Computed values

MoOCl₄* → MoCl₄* + O* on Mo(321) already carrying 7.2 × 10¹⁴ CO/cm², lateral cell area: 1.11 nm²
functional: harmonic transition-state theory on r2SCAN+rVV10//rev-vdW-DF2
remark: the same calculation in rev-vdW-DF2 missed its lab check on clean surfaces' barriers; the saddle has no imaginary mode on a rigid slab; the layer rearranges into a higher form than its reference, and a lower one may exist; any barrier to entering the layer is left out; may be too fast, as any rise to the separated fragments isn't counted; further bonds break past the saddle
base-10 logarithm of the reaction probability per incident gas molecule at 300 °C, if not blocked by the layer: 0.0

half-cell reaction [WOCl₂(OH)₂(H₂O)]⁻(aq) + H⁺(aq) + e⁻ ⇌ [WCl₂(OH)₃(H₂O)]⁻(aq)
functional: r2SCAN-D4/SMD//B3LYP-D4 with 12 explicit outer waters
remark: the method's mean absolute error on like measurements is 0.30 V
standard reduction potential vs. SHE: -0.71 V

amorphous 1:4:1 indium-gallium-zinc oxide, Ga atom (with a share of the trapped electrons; neighbours O at 1.85, 1.91 and 1.92 Å; nearest metal Ga at 2.37 Å; 1.66 Å from the defect) at an O vacancy holding one H (charge -1; as H on metal; the missing O was bonded to 3 Ga; nearest metals Ga at 1.7 Å, Ga at 1.7 Å, Ga at 1.7 Å, Ga at 3.5 Å and Ga at 3.7 Å)
functional: DFT-r2SCAN
remark: such values missed their lab check; a learned potential made the glass; metals trap two of the electrons, and in HSE06 such forms are almost never as stable as charge +1; the sign means little, as η is near 1
C_Q(⁷¹Ga): -18.6 MHz
EFG tensor asymmetry: 0.91

N* on Si/Ti-terminated TiSi(210), axes b < c < a, 1.0 N atoms/nm², most stable site
functional: rev-vdW-DF2
smallest of the three nitrogen vibration frequencies in the rigid-lattice approximation: 418 cm-1
second lowest of the three N normal-mode frequencies in a rigid host: 497 cm-1
N vib. freq. (fixed host, max. of 3 modes): 543 cm-1

single layer of MoS₂, modified by S→Cl substitution at 8.6 per nm², recoil ejection of MoCl from the surface, outward-normal kick to the whole MoCl group incl. shared ligands, 3 Mo-S, 2 Mo-Cl and 2 Cl-Mo bonds to the surface, Mo 1.97 Å below the highest atom, 1.40 nm² cell, 0 K, one trajectory, 12.84 eV recoil
functional: r2SCAN molecular dynamics
potential energy gain after 147.56 fs: 9.04 eV
potential energy gain after 177.28 fs: 9.67 eV
potential energy gain after 219.75 fs: 9.11 eV
potential energy gain after 270.71 fs: 8.94 eV
potential energy gain after 314.7 fs: 9.59 eV
potential energy gain after 369.91 fs: 9.90 eV

cubic Ni1 Si2 (No. 225), Si vacancy diffusion, self-diffusion, element-rich limits from the pure elements or the onset of spontaneous vacancy formation, other compounds neglected
functional: RPBE on r2SCAN geometries
remark: the same calculation in r2SCAN missed its lab check; an upper bound; diffusion in real samples may be far faster
diffusion activation energy at the equilibrium vacancy concentration under Ni-rich conditions: 1.32 eV
diffusion activation energy at the equilibrium vacancy concentration under Si-rich conditions: 1.79 eV

a 2-atom Nb cluster on monolayer MoSe2, lowest form found, unreacted with the surface
functional: rev-vdW-DF2
remark: the same calculation in r2SCAN+rVV10 missed its lab check; rests on an intact structure that is metastable against reacting with the surface; the program warned about an electronic state
cluster binding energy per atom with respect to atoms in vacuum (> 0 if bound): 3.64 eV

amorphous In-Ga-Zn oxide (In:Ga:Zn = 2:3:1), Zn atom (bonded to 4 O; 2.77 Å from the defect) at interstitial H (charge -1; as a hydroxyl; nearest metals Ga at 2.3 Å, Zn at 2.5 Å, Zn at 2.8 Å, Ga at 2.9 Å and In at 2.9 Å)
functional: DFT-r2SCAN
remark: not checked against measurements; a learned potential made the glass; it may ionize in a larger cell; metals trap two of the electrons, and in HSE06 such forms are almost never as stable as charge +1; without the cell's charged background, about 0.2 eV higher per unit of positive charge; with the core hole its sign may differ
Zn 1s binding energy shift in the initial-state approximation, relative to the Zn mean in the pristine film: -0.30 eV
initial-state Zn 1s core-level shift (CLS) from the same atom's binding energy in the pristine structure: -0.04 eV

bare In0.5Ga0.5As(110), surface Ga atom (bonded to 3 As, and to Cl of the adsorbate; 0.6 Å below the adsorbate-free surface's top heavy atom) beside intact adsorbed HfCl4, coverage 0.69 per nm²
functional: r2SCAN+rVV10
remark: the alloy is an ordered stand-in
smallest bond length d(Ga–As): 2.44 Å
d_max(Ga–As): 2.46 Å
substrate–adsorbate bond distance d(Ga–Cl): 2.50 Å

substitutional Hf on the Cu site in amorphous Cu₅₀Ta₅₀, mean of the per-site values
functional: DFT-r2SCAN
remark: this method missed its lab check; a learned potential made the glass; only 1 site gave a value; sites were chosen for an easy hop of the host's atom
activation energy of the vacancy hop relative to that of Cu itself (difference in barriers minus vacancy binding): -0.49 eV

addition reaction WOCl₄ + HCOOH → W(HCOO)(OH)Cl₄ in the gas phase
functional: PW6B95-D3(BJ)//ωB97X-D3(BJ)
remark: not checked against measurements
enthalpy of reaction at 298 K: 30.0 kJ/mol

H-terminated Ge(001)-(2×1), neutral Pb atom on Ge's site, lateral cell area of 1.28 nm²
functional: r2SCAN+rVV10
remark: this method missed its lab check
E(layer 6) − E(layer 9): -0.01 eV

O atom on Ru(0001) precovered with 1.9 N,N′-dimethylacetamidinate (Me-amd) groups per nm², 1.59 nm² cell, Me-amd: N,N'-dimethylacetamidinate
functional: rev-vdW-DF2
remark: this method missed its lab check on clean surfaces; the clean surface's cell may differ in width
adsorption energy difference from the bare surface (positive if weaker): 0.01 eV

borophosphosilicate glass (BPSG) with 3 B and 2 P atoms per 14 Si atoms (Si₂₈B₆P₄O₇₅ cell), reaction P-O + CH3OH → P-OCH3 + H-O of one molecule with one P-O bond, at one P–O–Si linkage of 151° chosen for a low-energy product, scissile bond 1.57 Å, 4 O around the attacked P, 1 P and 1 Si around the leaving O
functional: r2SCAN+rVV10
remark: the glass is a bond-switching model; the highest of 2 saddles; the H passes by way of another atom; a higher saddle may lie on the way
computed supercell bandgap at the Γ point in the transition state: 4.68 eV

thermal ALD of Rh on Rh(211) from [RhCl(CO)2]2, then Si2H6, doses: 10 Pa for 2 s then 100 Pa for 10 s, with 5 s purges
functional: a mean-field microkinetic model on optB88-vdW//rev-vdW-DF2 (worse than guessing on published processes)
remark: this model missed its lab check; every site acts as a step edge in the model; the model has no sink for the precursor's carbon, so any that stays limits growth; some by-products' volatility is assumed; saturation is unsure, as dense layers rebuild the surface; unlimited, CVD-like growth from an endless supply of gas
net Rh deposition per ALD cycle at 300 °C: 130 atoms/nm²
net Rh deposition per ALD cycle at 400 °C: 2100 atoms/nm²

interstitial H near the interface of HfO2 on In-terminated InP(001), 6.2 Å into the InP from interface 2, the lower cation-terminated (001) face of InP against HfO2, bonded to 1 P at charge +1, bonded to 1 In at charge -1
functional: HISS
remark: one site in one model; its depth differs with its charge; the same calculation in HSE06 missed its lab check
U_eff = E(q+1) + E(q−1) − 2E(q) at q = 0: -0.84 eV

monoclinic ZrO₂ (No. 14), (Ga_Zr + Si_Zr) complex, charge 0, spin 1/2, about C1 symmetry, nucleus: Zr with 7 O at 2.04 to 2.36 Å, 2.16 Å from the atom with the most spin
functional: DFT-HSE06
remark: a lower, rearranged state exists; the isotropic part is numerically unsure by about 3 MHz; the isotropic part lacks core polarization
A(⁹¹Zr) principal value (smallest in magnitude): 7.28 MHz
intermediate-magnitude principal value of the ⁹¹Zr hyperfine tensor: 8.34 MHz
⁹¹Zr hyperfine interaction tensor eigenvalue of greatest magnitude: 9.04 MHz

AlN(000-1) under H coverage, neutral Sc atom on Al's site, 0.75 ML H (per top-layer atom), cell area 1.00 nm²
functional: r2SCAN+rVV10
remark: its k-points omit Γ, so the gap may be too wide
computed gap between the slab's highest occupied and lowest unoccupied levels, surface states included, Sc in atomic layer 2: 3.36 eV
computed gap of the thin slab with its surface states (with Sc in the fourth atomic layer): 3.22 eV

AlH(N(CH₃)₂) on Ni₂Al₃(10-11), Al termination
functional: optB88-vdW//rev-vdW-DF2
remark: the same calculation in rev-vdW-DF2 missed its lab check
energy of formation from Al(s), CH₄(g), NH₃(g) and H₂(g): 0.05 eV

monoclinic HfO2 (P21/c), Pb on Hf's site, charge -1, spin 1/2, about C1 symmetry, nucleus: Hf with 7 O at 1.99 to 2.25 Å, 3.93 Å from the atom with the most spin
functional: DD-PBE0 on HSE06 geometries
remark: this charge is never the stable one
local spin population from Voronoi analysis: 0.008 electrons

ferroelectric o-phase (Pca21) Hf₀.₅Zr₀.₅O₂ (001) layer between two grounded O-terminated RuO₂ (100) contacts, 8 cation planes thick, ordered alloy, rutile RuO2 strained to fit the film, abrupt single-domain model, polarization counted from cubic fluorite, with 1/2 N added for each outermost cation at its top interface, polarized toward the top interface, at the interface that the polarization points away from
functional: r2SCAN+rVV10
remark: not checked against measurements
interfacial O–Ru contact density (O in the film, Ru in the electrode): 7.6 per nm²
length of the shortest contact between oxygen in the film and ruthenium in the electrode: 1.78 Å
interatomic distance averaged over O(film)···Ru(electrode) contacts: 1.89 Å
interfacial Hf–O contact density (Hf in the film, O in the electrode): 6.3 per nm²
length of the shortest contact between hafnium in the film and oxygen in the electrode: 2.15 Å
interatomic distance averaged over Hf(film)···O(electrode) contacts: 2.37 Å

bare NiSi(010), in the setting Pnma, whose b is the shortest axis, surface Ni atom (bonded to H and 5 Si, and to Si of the adsorbate; 0.2 Å above the adsorbate-free surface's top heavy atom) beside intact adsorbed SiH3(NMe2), coverage 0.89 per nm²
functional: RPBE ΔSCF on r2SCAN+rVV10 geometries
remark: its lab check passed, but had no case like this; the thin slab distorts; the surface is metastable, as it has a lower form; its calibration, in a metal, may not carry over
Ni 2p3/2 core-level binding energy (CLBE, Fermi-level reference, aligned to one measured peak): 853.25 eV

hydroxylated α-Al2O3(0001), with 15.3 bridging OH per nm², band of the bend of OH bonded to two Al and Ti (mixed with the bend of OH bonded to two Al; the highest in wavenumber of 4 such; one mode per cell) at the reacting site after the step O-SiMe3* + TiCl4 → O-TiCl3* + SiMe3Cl (earlier: SiMe3(NMe2) binds at O-H and loses NMe2 as HNMe2), 1.4 nm² cell
functional: rev-vdW-DF2
remark: such values missed their lab check in r2SCAN+rVV10; the product may have lower forms
vibrational frequency in the harmonic approximation: 1130 cm-1

near-interface Al-O bond in amorphous Al₂O₃/β-Ga₂O₃(-201), 1.1 Å into the amorphous Al2O3 from interface 2, total charge 0, reaction: Al-O + H2 → Al-H + H-O
functional: r2SCAN + transition-state theory with a kT/h prefactor
remark: one path at one site in one model; not checked against measurements
lg(kf/s⁻¹), ZPE-corrected, at 125 °C: -1.9
lg(kf/s⁻¹), ZPE-corrected, at 400 °C: 4.4